Computed values

## N3Ta2Ti (space group P-62c)
r²SCAN-L results
formation energy: -1.44 eV per atom

## Mg2N2OSSc2 (space group I4/mmm)
PBEsol+D3(BJ)-ATM results
bulk modulus: 160 GPa